[r2SCAN meta-GGA] rutile titanium dioxide [P42/mnm], (001) surface, 4.4 Å film: average nearest-neighbor distance = 1.869 Å, z_max − z_min of the slab's atomic positions = 2.881 Å, min. internuclear distance = 1.853 Å
[r2SCAN meta-GGA] MgVN2 [R-3m], (11-20) surface, 4.3 Å film: average nearest-neighbor distance = 1.953 Å, z_max − z_min of the slab's atomic positions = 2.979 Å, min. internuclear distance = 1.866 Å
[GGA-PBEsol] NbPtCu, (11-20)-oriented slab, about 9 Å thick, with Ni for the outermost Cu: average nearest-neighbor distance = 2.555 Å, vertical distance between the top and bottom atoms = 6.523 Å, nearest-neighbour distance from a substitution site to the rest of the slab = 2.538 Å
[r2SCAN meta-GGA] MnZn2N3 [Cmc21], (100) surface, 14.1 Å film (remark: not the ground state): average nearest-neighbor distance = 1.829 Å, z_max − z_min of the slab's atomic positions = 12.37 Å, min. internuclear distance = 1.713 Å
[r2SCAN meta-GGA] Ag7Cu3 [P4/mmm], (101) surface, 8.4 Å film: average nearest-neighbor distance = 2.665 Å, z_max − z_min of the slab's atomic positions = 7.619 Å, min. internuclear distance = 2.416 Å
[r2SCAN meta-GGA] V5MoMn4 [P4/mmm], (101) surface, 11.3 Å film: average nearest-neighbor distance = 2.399 Å, z_max − z_min of the slab's atomic positions = 10.57 Å, min. internuclear distance = 2.273 Å
[HSE06 hybrid DFT] CdZn3Se2Te2 [Cm], (010) surface, 10.5 Å film: average nearest-neighbor distance = 2.505 Å, z_max − z_min of the slab's atomic positions = 9.132 Å, min. internuclear distance = 2.379 Å
[r2SCAN meta-GGA] ordered Zr0.8Ti0.2Zn [P4/mmm], (110) surface, 4.6 Å film: average nearest-neighbor distance = 2.739 Å, z_max − z_min of the slab's atomic positions = 3.144 Å, min. internuclear distance = 2.675 Å
[HSE06 hybrid DFT] Ba2Y2O5 [C2/m], (010) surface, 6.4 Å film: average nearest-neighbor distance = 2.293 Å, z_max − z_min of the slab's atomic positions = 4.285 Å, min. internuclear distance = 2.132 Å
[r2SCAN meta-GGA] MgZrRhZn [F-43m], (110) surface, 9.1 Å film: average nearest-neighbor distance = 2.694 Å, z_max − z_min of the slab's atomic positions = 7.008 Å, min. internuclear distance = 2.595 Å
[r2SCAN meta-GGA] ScW [P4/nmm], (110) surface, 9.1 Å film: average nearest-neighbor distance = 2.702 Å, z_max − z_min of the slab's atomic positions = 7.053 Å, min. internuclear distance = 2.542 Å
[r2SCAN meta-GGA] La2Rh2Au [Cmmm], (110) surface, 3.8 Å film: average nearest-neighbor distance = 2.612 Å, z_max − z_min of the slab's atomic positions = 2.192 Å, min. internuclear distance = 2.593 Å
[HSE06 hybrid DFT] Rb2PdCl3I [Amm2], (110) surface, 8.2 Å film: average nearest-neighbor distance = 2.605 Å, z_max − z_min of the slab's atomic positions = 7.770 Å, min. internuclear distance = 2.299 Å
[r2SCAN meta-GGA] HfSbTe [Immm], (100) surface, 9.6 Å film: average nearest-neighbor distance = 2.860 Å, z_max − z_min of the slab's atomic positions = 8.541 Å, min. internuclear distance = 2.717 Å
[GGA-PBEsol] SrAuP [Cmc21], (100) surface, 12.0 Å film: average nearest-neighbor distance = 2.606 Å, z_max − z_min of the slab's atomic positions = 9.248 Å, min. internuclear distance = 2.390 Å
[r2SCAN meta-GGA] Ru3CuAl2 [P-3m1], (10-10) surface, 7.3 Å film: average nearest-neighbor distance = 2.485 Å, z_max − z_min of the slab's atomic positions = 5.804 Å, min. internuclear distance = 2.444 Å
[r2SCAN meta-GGA] ScVO3 [R-3], (11-20) surface, 5.1 Å film: average nearest-neighbor distance = 1.924 Å, z_max − z_min of the slab's atomic positions = 4.327 Å, min. internuclear distance = 1.747 Å
[r2SCAN meta-GGA] CdSn4Se5 [I4/m], (100) surface, 4.7 Å film: average nearest-neighbor distance = 2.696 Å, z_max − z_min of the slab's atomic positions = 3.723 Å, min. internuclear distance = 2.676 Å
[HSE06 hybrid DFT] GaAl2P2Sb [Cm], (010) surface, 6.0 Å film: average nearest-neighbor distance = 2.394 Å, z_max − z_min of the slab's atomic positions = 4.785 Å, min. internuclear distance = 2.319 Å
[r2SCAN meta-GGA] BaRh2In [R-3m], (10-10) surface, 8.0 Å film: average nearest-neighbor distance = 2.666 Å, z_max − z_min of the slab's atomic positions = 7.052 Å, min. internuclear distance = 2.546 Å
[rVV10] ordered Hf0.6Zr0.4S1.2Te0.8 [Cm], freestanding sheet, 1 layer: average nearest-neighbor distance = 2.650 Å, vertical distance between the top and bottom atoms = 4.002 Å, a-axis lattice constant = 3.768 Å, unit cell dimension b = 33.10 Å
[GGA-PBEsol] ordered Mg0.8Zn0.2In [P4/mmm], (101) surface, 12.6 Å film: average nearest-neighbor distance = 3.002 Å, z_max − z_min of the slab's atomic positions = 12.05 Å, min. internuclear distance = 2.632 Å
[GGA-PBEsol] NbPdZn2, (110)-oriented slab, about 8 Å thick (on the ordered crystal's own axes), with Ti for the outermost Nb: average nearest-neighbor distance = 2.618 Å, vertical distance between the top and bottom atoms = 6.077 Å, nearest-neighbour distance from a substitution site to the rest of the slab = 2.692 Å
[r2SCAN meta-GGA] Ta2MoPd [P4/mmm], (110) surface, 6.9 Å film: average nearest-neighbor distance = 2.686 Å, z_max − z_min of the slab's atomic positions = 4.521 Å, min. internuclear distance = 2.651 Å